gas-phase reaction Ge(NiPr2)4 → Ge(NHiPr)(NiPr2)3 + propene; ωB97M-V//PBE0-D3(BJ) (remark: not checked against measurements); reaction enthalpy at 298 K 17.1 kJ/mol; Gibbs energy of reaction at 298 K and 1 bar -51 kJ/mol; Gibbs energy of reaction at 500 K and 1 bar -96 kJ/mol; Gibbs energy of reaction at 700 K and 1 bar -140 kJ/mol
the gas-phase ligand exchange TaI5 + BH3 → TaHI4 + BH2I; CCSD(T)//ωB97X-D3(BJ) (remark: not checked against measurements); reaction enthalpy at 298 K 26.2 kJ/mol
gas-phase reaction Zn(iPr)2 + H2O → Zn(iPr)(OH) + C3H8; ωB97M(2)//PBE0-D3(BJ) (remark: not checked against measurements); reaction enthalpy at 298 K -85.5 kJ/mol
the gas-phase reaction WH6 + H2O → WH5(OH) + H2; CCSD(T)//PBE0-D3(BJ) (remark: not checked against measurements); reaction enthalpy at 298 K -146.9 kJ/mol
the gas-phase reaction SiF2(CH3)2 → SiF2(CH2)(CH3) + H; rev-vdW-DF2//PBE0-D3(BJ) (remark: not checked against measurements); reaction enthalpy at 298 K 428.1 kJ/mol
gas-phase reaction SiHMe3 + NH3 → SiMe3(NH2) + H2; r²SCAN-D4//PBE0-D3(BJ); reaction enthalpy at 298 K -47.1 kJ/mol
gas-phase abstraction Cu(iPr-amd) + H → Cu(CH3CH(CH3)NC(CH2)NCH(CH3)CH3) + H2, iPr-amd: N,N'-diisopropylacetamidinate; PBE0-D3(BJ)//ωB97X-D3(BJ) (remark: the same calculation in ωB97M-V missed its lab check on transition metals' reaction enthalpies); reaction enthalpy at 298 K -27.0 kJ/mol
gas-phase reaction BiH2(nPr) → BiH + C3H8; PBE0-D3(BJ) (remark: not checked against measurements; spin-orbit coupling is treated only roughly); reaction enthalpy at 298 K -18.8 kJ/mol; reaction entropy at 298 K and 1 bar 128 J/(mol K)
gas-phase formation of NbHI4 and AlH2I from NbI5 and AlH3 via ligand exchange; PBE0-D3(BJ)//ωB97X-D3(BJ) (remark: not checked against measurements); reaction enthalpy at 298 K -68.8 kJ/mol
gas-phase formation of Ru(CH3)F4 and Al(CH3)2F from RuF5 and Al(CH3)3 via ligand exchange; r²SCAN-D4//ωB97X-D3(BJ) (remark: not checked against measurements); reaction enthalpy at 298 K -272.4 kJ/mol
gas-phase reaction Al(N(CH3)2)2(dmap) → Al(CH3N(CH3)CH2CH(CH2)O)(N(CH3)2) + HN(CH3)2, dmap: 1-dimethylamino-2-propoxide; CCSD(T)//PBE0-D3(BJ) (remark: not checked against measurements); reaction enthalpy at 298 K 208.0 kJ/mol
gas-phase reaction SnCl3(OiPr) → SnCl3(OH) + propene; ωB97M-V//PBE0-D3(BJ) (remark: not checked against measurements); reaction enthalpy at 298 K 65.7 kJ/mol; Gibbs energy of reaction at 298 K and 1 bar 9 kJ/mol; Gibbs energy of reaction at 500 K and 1 bar -32 kJ/mol; Gibbs energy of reaction at 700 K and 1 bar -73 kJ/mol
gas-phase reaction SbH2(OiPr) → SbH3 + Me2CO; ωB97M(2)//PBE0-D3(BJ) (remark: not checked against measurements); reaction enthalpy at 298 K 50.4 kJ/mol
gas-phase reaction Ir(cod)Cp → Ir(cyclo[CH2CH2CHCHCH2CHCHCH])Cp + H, cod: 1,5-cyclooctadiene; ωB97M(2)//PBE0-D3(BJ) (remark: not checked against measurements); reaction enthalpy at 298 K 385.3 kJ/mol
gas-phase reaction CH3C(CH3)NH → CH3C(CH3)N + H; r²SCAN-D4//PBE0-D3(BJ) (remark: not checked against measurements); reaction enthalpy at 298 K 359.1 kJ/mol
gas-phase abstraction WH2Cp2 + CH3 → WHCp2 + CH4; PBE0-D3(BJ)//ωB97X-D3(BJ) (remark: the same calculation in ωB97M-V missed its lab check on transition metals' reaction enthalpies; strong spin-orbit coupling is left out); reaction enthalpy at 298 K -130.1 kJ/mol
protolytic elimination of H2 from AlH(CH3)2 + HCOOH to form Al(HCOO)(CH3)2 in the gas phase; ωB97M-V//ωB97X-D3(BJ); reaction enthalpy at 298 K -200.1 kJ/mol; Gibbs energy of reaction at 100 °C and 1 bar -175.9 kJ/mol; Gibbs energy of reaction at 200 °C and 1 bar -170.1 kJ/mol; Gibbs energy of reaction at 300 °C and 1 bar -164.6 kJ/mol; Gibbs energy of reaction at 400 °C and 1 bar -159.4 kJ/mol
gas-phase reaction Al(MeCp)(CH3)2 → Al(CH3)2 + MeCp; optB88-vdW//PBE0-D3(BJ) (remark: not checked against measurements); reaction enthalpy at 298 K 297.6 kJ/mol
gas-phase ligand exchange Si(CH3)3(N(CH3)2) + Si2H6 → SiH(CH3)3 + CH3N(CH3)SiH2SiH3; CCSD(T)//ωB97X-D3(BJ) (remark: not checked against measurements); reaction enthalpy at 298 K 17.0 kJ/mol
gas-phase reaction Al(CH3CH(CH2)CH3)2(dmap) → Al(dmap) + CH3CH(CH3)CH2CH2CH(CH3)CH3, dmap: 1-dimethylamino-2-propoxide; PBE0-D3(BJ) (remark: not checked against measurements); reaction enthalpy at 298 K 144.0 kJ/mol; reaction entropy at 298 K and 1 bar 198 J/(mol K)
gas-phase reaction CH3NCNCH3 → CH3NCN + CH3; RPBE//PBE0-D3(BJ); reaction enthalpy at 298 K 262.7 kJ/mol
protolysis reaction AlCl3(g) + (CH3)2NNH2(g) → Al(CH3N(CH3)NH)Cl2(g) + HCl(g); ωB97M-V//ωB97X-D3(BJ); reaction enthalpy at 298 K 28.3 kJ/mol; Gibbs energy of reaction at 100 °C and 1 bar 36.5 kJ/mol; Gibbs energy of reaction at 200 °C and 1 bar 38.8 kJ/mol; Gibbs energy of reaction at 300 °C and 1 bar 40.8 kJ/mol; Gibbs energy of reaction at 400 °C and 1 bar 42.7 kJ/mol
gas-phase reaction Sc(N(CH3)2)3 → Sc(N(CH3)2)2 + N(CH3)2; ωB97M(2)//PBE0-D3(BJ) (remark: not checked against measurements); reaction enthalpy at 298 K 360.5 kJ/mol
gas-phase insertion pathway from TiBr4 + SiH2 to Ti(SiH2Br)Br3; r²SCAN-D4//ωB97X-D3(BJ) (remark: the same calculation in ωB97M-V missed its lab check on transition metals' reaction enthalpies); reaction enthalpy at 298 K -163.2 kJ/mol
the gas-phase reaction Al(C2H5)2Cl → Al(C2H5)(CH2)Cl + CH3; RPBE//PBE0-D3(BJ) (remark: not checked against measurements); reaction enthalpy at 298 K 310.4 kJ/mol
gas-phase reaction AlCl3 + H2S → AlCl2(SH) + HCl; r²SCAN-D4//PBE0-D3(BJ) (remark: not checked against measurements); reaction enthalpy at 298 K 40.4 kJ/mol
the gas-phase addition WOCl4 + SiH4 → WH(SiH3O)Cl4; PBE0-D3(BJ)//ωB97X-D3(BJ) (remark: not checked against measurements); reaction enthalpy at 298 K 4.6 kJ/mol
protolytic elimination of CH4 from Al(CH3)2Cl + HI to form Al(CH3)ClI in the gas phase; CCSD(T)//ωB97X-D3(BJ); reaction enthalpy at 298 K -146.2 kJ/mol
gas-phase reaction SiCl3OCH3 → SiCl3O + CH3; CCSD(T)//PBE0-D3(BJ) (remark: not checked against measurements); reaction enthalpy at 298 K 413.4 kJ/mol
gas-phase reaction SiH3CH2CHCH2 → CH3CHCH2 + SiH2; optB88-vdW//PBE0-D3(BJ) (remark: not checked against measurements); reaction enthalpy at 298 K 220.7 kJ/mol
gas-phase ligand exchange MoCp(CO)2(NO) + AlCl3 → MoCl(CO)2(NO) + AlCpCl2; r²SCAN-D4//ωB97X-D3(BJ) (remark: not checked against measurements); reaction enthalpy at 298 K 141.3 kJ/mol
gas-phase reaction Si(CH3)3(OCH3) + SiH(NH2)3 → SiH(CH3)3 + Si(NH2)3(OCH3), second reactant: a molecular model of a hydride on nitride; surface modeled: silicon nitride; ωB97M-V//ωB97X-D3(BJ) (remark: not checked against measurements); reaction enthalpy at 298 K -13.8 kJ/mol; Gibbs energy of reaction at 100 °C and 1 bar -12.1 kJ/mol; Gibbs energy of reaction at 200 °C and 1 bar -11.6 kJ/mol; Gibbs energy of reaction at 300 °C and 1 bar -11.1 kJ/mol; Gibbs energy of reaction at 400 °C and 1 bar -10.7 kJ/mol